Calculated properties

Calculations on the reaction SiH2Cl2(g) + H* → SiH2Cl* + HCl(g) (exchange with a surface group; the molecule's Cl atom bonds to the surface group's H atom, and the rest of the molecule stays on the surface) at a surface In atom on InN(0001) surface with hydrogen adatoms (0.75 ML H coverage, 1.30 nm² surface cell) with rev-vdW-DF2//r2SCAN+rVV10 (remark: not checked against measurements) yield an adsorption energy prior to reaction, negative for binding of -0.55 eV.
With RPBE//rev-vdW-DF2, we obtain for the reaction Ir(EtCp)(cod)* → Ir(cyclo[C(CH2CH2)CHCHCHCH])(cod)* + H* on Ir(100) (cod: 1,5-cyclooctadiene) (remark: this method puts whole depositions too far uphill; an adsorbate's ring lies on the surface, and has nearly left its metal) a ΔE of reaction with adsorbates at infinite separation of -1.90 eV.
With optB88-vdW//rev-vdW-DF2, we obtain for SiCl4* dissociation into SiCl3* and Cl* on Si-terminated NiSi2(111) with 15.6 preadsorbed Ni atoms per nm² (1.15 nm² surface supercell) (remark: not checked against measurements) a ΔE of reaction with adsorbates at infinite separation of -1.02 eV.
With r2SCAN+rVV10, we obtain for one Ni atom adsorbed on the Au(111) slab with an applied equibiaxial tensile strain of 1.5% a nearest Au neighbor distance at the minimum-energy binding site of 2.46 angstrom, a height h at the preferred adsorption site, above the top atom of the clean surface of 1.65 angstrom, a net atomic charge from Bader analysis at the most stable site of 0.40 e, an absolute value of the Hirshfeld-projected spin moment on the adatom, most stable site of 1.11 μ_B and a hcp-site energy referenced to the fcc site of 0.046 eV.
With PBEsol ΔSCF on r2SCAN+rVV10 geometries, we obtain for a C atom (bonded to H and 2 C; one of 2 alike) of intact adsorbed CoCp2 on bare cubic TaN(100), distorted (coverage 0.65 per nm²) (remark: not checked against measurements; the thin slab distorts; the surface is metastable, as it has a lower form; partly dissociated, with a bond stretched by over 18%; the slab is probably too thin, so it may be 0.4 eV off) a XPS chemical shift of C 1s vs. C bonded to 4 H in CH4(g) (adsorbate-free surface work function added) of -2.84 eV.
Calculations on a hafnium–lithium defect pair (Hf_Al–Li_Al) in wurtzite AlN (P6_3mc, #186) (charge -1, atom: Li with 4 N at 1.98 to 2.08 Å, part of the defect) with r2SCAN ΔSCF (remark: such values missed their lab check, which had only other elements) yield a Li 1s BE shift referenced to the lithium-on-aluminum defect with charge -2 of 0.62 eV, an initial-state contribution to the Li 1s core-level shift relative to substitutional Li on the Al site in charge state -2 of 0.66 eV and a final-state relaxation contribution to the Li 1s BE shift (reference: Li on the Al sublattice at charge -2) of -0.04 eV.
With HSE06, we obtain for Zr on Y's site next to Zr on Y's site in cubic Y2O3 (Ia-3) (charge -1, spin 1/2, on the Y site with 6 O at a mean 2.28 Å and the Y site with 6 O at a mean 2.28 Å, about C1 symmetry, nucleus: Zr with 6 O at 2.10 to 2.81 Å, part of the defect, 3.49 Å from the atom with the most spin) (remark: hardly checked against measurements for such a metal; the orbital term is left out, and may be large; the isotropic part lacks core polarization) a Zr-91 spin-dipolar hyperfine constant A_dip (A∥ = A_iso + 2A_dip) of 0.34 MHz.
Calculations on a vanadium substitutional on tantalum in ferroelectric LiTaO3 with HSE06 (remark: this charge state isn't settled) yield a shortest V–O separation, defect charge -4 of 2.07 angstrom and a Δr(V) from the lattice site, q = -4 of 0.09 angstrom.
Calculations on the reaction PH2C(CH3)3(g) → PHC(CH3)3* + H* (dissociative adsorption; PHC(CH3)3 goes to the Ga atom and H to the As atom) at two bonded surface atoms (bare Ga and bare As) on clean (2×2)-reconstructed GaAs(111)A surface (surface cell area 1.66 nm²) with ωB97M-V//r2SCAN+rVV10 (remark: not checked against measurements) yield an adsorption energy prior to reaction, negative for binding of -0.90 eV and a reaction energy ΔE, separated reactants → product of -0.42 eV.
Calculations on a Zr atom (in C9H17N2Zr; bonded to 2 N and 5 C, and to Si of the surface) of the adsorbed product of the step Si-H* + ZrCp(NMe2)3 → Si-Zr(C5H5)(NMe2)2* + HNMe2 on Si0.5Ge0.5(100)(2×1) surface with one hydrogen atom bonded to each end of every dimer (coverage 0.82 × 10¹⁴ cm⁻²) with r2SCAN ΔSCF on r2SCAN+rVV10 geometries (remark: its lab check passed, but had no case like this; one random arrangement of the alloy; its calibration, in a metal, may not carry over; the product may have lower forms; less sure for a transition metal in a compound) yield a binding energy E_b of the zirconium 3d5/2 level with respect to the vacuum level of the surface without adsorbates (calibrated to one measured line) of 185.16 eV.
Calculations on the reaction Si-C + HCl → Si-Cl + H-C of one molecule with one Si-C bond in a-SiC:H (42 at.% H, Si40C44H60) (barrier top at a typical 1.92 Å bond, attacked Si 4-fold coordinated by C, leaving C bound to 2 H and 2 Si at 103°, 109° and 120° to the bond) with r2SCAN+rVV10 (remark: the glass is a bond-switching model) yield a net Bader charge of the silicon atom under attack of 2.61 e, a Bader effective charge of the departing C atom of -1.25 e, an AIM charge on the chlorine atom from the reactant molecule of -0.65 e and an atoms-in-molecules (AIM) net charge of the transferred hydrogen of 0.28 e.
Calculations on Si randomly substituted for Al in Al3Sc (Pm-3m, #221) (Al-site fraction 8%, overall site fraction 5.8/100) with PBEsol yield a smallest nearest-neighbour separation between silicon atoms of 2.86 angstrom, a d_min(Si–Sc) of 2.76 angstrom, a d_min(Si–Al) of 2.79 angstrom, a smallest nearest-neighbour separation between scandium atoms of 3.84 angstrom, a d_min(Sc–Al) of 2.80 angstrom and a smallest nearest-neighbour separation between aluminum atoms of 2.82 angstrom.
Calculations on CH2CHCHCH2 adsorbed on Rh(100) with optB88-vdW//rev-vdW-DF2 (remark: the same calculation in rev-vdW-DF2 missed its lab check) yield an adsorption energy (negative values indicate binding) of -2.64 eV and an energy of formation from CH4(g) and H2(g) of 2.06 eV.
Calculations on an O atom (of a hydroxyl; neighbours Zn at 2.02 Å (which has 4 O), Zn at 2.09 Å (4 O), In at 2.33 Å (6 O); H at 0.967 Å; 0.97 Å from the defect) at interstitial H (charge +1; as a hydroxyl; nearest metals Zn at 2.4 Å, Zn at 2.5 Å, Zn at 2.5 Å, In at 2.8 Å and Zn at 2.9 Å) in a-In-Zn-O (cation ratio In:Zn = 2:1) with r2SCAN with a full core hole (remark: such values missed their lab check; a learned potential made the glass) yield an O K-edge onset energy relative to that of the same atom in the defect-free cell of 1.01 eV and a ΔE_centroid (O K-edge XAS, relative to the same atom without the defect) of 0.81 eV.
With ωB97X-D3(BJ), we obtain for gaseous Hf(OMe)4(SMe2)⁺ (doublet, cation of: (dimethyl sulfide)tetramethoxohafnium) a largest angle subtended at Hf by O and S of 137 deg.
Calculations on the As primary knock-on atom (PKA) in AlAs (F-43m, #216) (PKA coordinated by 4 Al, 144-atom supercell, 0 K, recoil about 3° off [110] and 33° from the direction to a bonded neighbor, impact parameter 0.2 Å with the As atom 4.0 Å ahead, single trajectory, PKA energy 32.6 eV) with PBEsol on r2SCAN geometries (remark: not checked against measurements) yield a stored defect energy after relaxation of 4.95 eV.
With PBEsol, we obtain for the band of the bend of SiH bonded to three Si (12 modes per cell) at the reacting site before the step Si-H* + Ru(EtCp)(dmpd) → Si-Ru(EtCp)* + Hdmpd (dmpd = 2,4-dimethylpentadienyl) on Si(100)-(2×1) with the dangling bond of each dimer atom saturated by H (1.2 nm² supercell) (remark: not checked against measurements) an out-of-plane IR intensity per cell of 0.8 km/mol.
With r2SCAN on HSE06 geometries, we obtain for N on P's site next to O on P's site in zinc-blende InP (F-43m) (charge 0, spin 1/2, about Cs symmetry, nucleus: P with 4 In at 2.55 to 2.63 Å, 2.63 Å from the atom with the most spin, mean of 2 alike) (remark: the isotropic part lacks core polarization) a ³¹P Fermi contact hyperfine constant of 169 MHz and a ³¹P dipolar HFC A_dip (A∥ = A_iso + 2A_dip) of 20.8 MHz.
Calculations on an O atom (neighbours Ga at 1.79 Å (which has 4 O), In at 2.04 Å (5 O), In at 2.27 Å (4 O); 3.27 Å from the defect) at an O vacancy (charge 0; the missing O was bonded to 2 In and 1 Ga; nearest metals In at 1.7 Å, In at 1.9 Å, Ga at 2.0 Å, In at 3.6 Å and In at 3.8 Å) in a-In-Ga-O (cation ratio In:Ga = 2:1) with r2SCAN with a full core hole (remark: such values missed their lab check; a learned potential made the glass) yield an O K-edge onset energy relative to that of the same atom in the defect-free cell of -0.48 eV and a ΔE_centroid (O K-edge XAS, relative to the same atom without the defect) of 0.06 eV.
Calculations on cobalt in an interstitial position (Co_i) in fluorite CaF2 with r2SCAN with HSE06 band edges (remark: a lower state may be missing; a further charge may be stable) yield a lowest thermodynamically stable charge state of -2 e.
With DD-r2SCAN, we obtain for a chlorine–germanium defect pair (Cl_O–Ge_Al) in alpha-Al2O3 (R-3c, #167) (lowest formation energy configuration for each q) (remark: not checked against measurements) a lowest principal value of the defect elastic dipole, q = -2, Fermi energy at the valence-band maximum (expansion positive) of 34.5 eV, an elastic dipole P_mid (intermediate eigenvalue, positive for outward expansion of the crystal), charge -2, E_F = VBM of 57.5 eV and a largest principal value of the elastic dipole tensor in charge state -2 with the Fermi level at the VBM (positive for lattice expansion) of 65.9 eV.
With harmonic transition-state theory on optB88-vdW//rev-vdW-DF2, we obtain for the reaction TaF* → Ta* + F* on Si-terminated TaSi2(10-12) precovered with 2.6 SiCl per nm² (1.53 nm² surface supercell) (remark: the same calculation in rev-vdW-DF2 missed its lab check on clean surfaces' barriers) a log10(k_f/s⁻¹) at 200 °C of -4.6, a log10(k_f/s⁻¹) at 300 °C of -1.6, a log10(k_f/s⁻¹) at 400 °C of 0.4 and a lg(k_rev/s⁻¹) at 300 °C, site-normalised, unit coverages of 10.8.
With r2SCAN ΔSCF on r2SCAN+rVV10 geometries, we obtain for a C atom (bonded to 3 H and O) of intact adsorbed SiMe3(OMe) on bare Ge(100), with buckled dimers (p(2×2)) (coverage 0.78 per nm²) (remark: its lab check passed, but had no case like this) a binding energy E_b of the carbon 1s level with respect to the vacuum level of the surface without adsorbates (calibrated to one measured line) of 291.52 eV.
Calculations on diffusion of interstitial tantalum in RuSi (Pm-3m, #221) with PBEsol on r2SCAN geometries (remark: not checked against measurements; a lower path may be missing) yield a barrier to long-range 3D migration of 2.58 eV, a dissolution energy of Ta at the rate-limiting saddle point (reference: bulk tantalum) of 9.65 eV and an activation energy for migration as a true interstitial, with no stop on a host atom's site of 1.20 eV.
Calculations on a surface O atom (bonded to 3 In, and to Mo of the adsorbate; 0.3 Å below the adsorbate-free surface's top heavy atom) beside intact adsorbed MoO2Cl2 on C-type (bixbyite) In2O3(111) without adsorbates (coverage 0.56 × 10¹⁴ cm⁻²) with r2SCAN on r2SCAN+rVV10 geometries (remark: at best metastable, as a reacted form is lower) yield a ground-state q_Bader(O) of -1.22 e and a final-state Bader charge of O, including the core-hole charge of -0.80 e.
Calculations on an In atom (neighbours O at 2.07, 2.08, 2.14, 2.15 and 2.22 Å; nearest metal Zn at 2.98 Å; 6.47 Å from the defect) at an O vacancy holding one H (charge 0; as H on metal; the missing O was bonded to 2 Ga and 1 Zn; nearest metals Ga at 1.7 Å, Zn at 2.0 Å, Ga at 2.3 Å, Zn at 3.0 Å and Zn at 3.4 Å) in low-density amorphous structure of InGaZnO4 at 5.24 grams per cubic centimetre with r²SCAN (remark: a learned potential made the glass; it may ionize in a larger cell; this form is never the stable one in HSE06) yield an integrated s spin density within the atom's PAW sphere of 0.003 electrons, a p-orbital spin population in the atom's PAW sphere of 0.001 electrons and a spin-up minus spin-down d occupation in the atom's PAW sphere of 0.001 electrons.
Calculations on NiSi growth by thermal ALD (Ni(C3H5)(C5H5) → SiH2I2) on NiSi(111) with mixed Ni/Si termination (doses: 10 Pa for 2 s then 100 Pa for 10 s, with 5 s purges) with a mean-field microkinetic model on r2SCAN+rVV10//rev-vdW-DF2 (worse than guessing on published processes) (remark: this model missed its lab check; the model has no sink for the precursor's carbon, so any that stays limits growth; some by-products' volatility is assumed; no growth of NiSi, with solid C favoured; that may be false, as this functional puts deposition too far uphill; not yet steady) yield a net Ni atom uptake per ALD cycle at 400 °C of 0.015 atoms/nm² and a net Si atom uptake per ALD cycle at 400 °C of 0.029 atoms/nm².
Calculations on the recoil ejection of HfF from the surface of fluorinated monoclinic HfO2(-111), with 18.3 F per nm² (kick along the outward normal to the group HfF as a whole, which has 3 Hf-O and 4 Hf-F bonds to the surface and whose Hf lies 1.78 Å below the highest atom, 1.31 nm² cell at 0 K) with PBEsol on r2SCAN geometries (remark: not checked against measurements) yield a neutral HfF removal energy at frozen geometry of 19.78 eV.
With r2SCAN+rVV10, we obtain for Sb-doped zinc-blende AlN (4.17% of cations replaced) (σ = 0, single SQS configuration, Al46Sb2N48) (remark: not checked against measurements) an energy relative to the wurtzite-type (B4) structure of 51.0 meV per formula unit.
With r2SCAN-D4/SMD//B3LYP-D4 with 12 explicit outer waters, we obtain for the aqueous equilibrium [Hg(C3H3O4)(OH)(H2O)2] + C3H2O4²⁻ ⇌ [Hg(C3H2O4)2(H2O)2]²⁻ + H2O (ligand, in any protonation state: malonate) (remark: the same calculation in ωB97M-V/SMD missed its lab check; the method's mean absolute error on like measurements is 2.9 log units) a log K for binding at 25 °C of 0.7.
Calculations on the reaction CH3OH* + Br* → CH3O* + HBr* on W(110) with rev-vdW-DF2 (remark: this method missed its lab check) yield an activation energy E_a (reference: reactants adsorbed separately) of 1.30 eV.
With r2SCAN molecular dynamics, we obtain for one impact of a neutral 25 eV Ne atom on β-Si3N4(0001), bare and reconstructed (incident along the normal, aimed at a point 0.1 Å from the highest Si atom, on a line that passes 0.10 Å from Si 0.6 Å below the top and 1.66 Å from N at the top, slab at 0 K, at the moment of the greatest force on the projectile) (remark: one trajectory, not a mean) a net force on the projectile of 59.0 eV/Å, a nearest-neighbour projectile–Si separation d_NN of 1.13 angstrom, a projectile depth coordinate measured from the host's highest atom (positive into the solid) of -0.39 angstrom and a kinetic energy carried by the projectile of 3.55 eV.